Computed values

[PBEsol] cubic Mo (space group Im-3m), Al impurity on the (110) surface, unreconstructed vicinal (5 4 -1) surface, steps along [1-11], terrace width 11.5 Å, one Al per 8.1 Å of step length, Al adatom at a terrace site: perpendicular distance d⊥ above the bulk-terminated terrace = 1.88 angstrom, shortest Al-Mo interatomic distance = 2.55 angstrom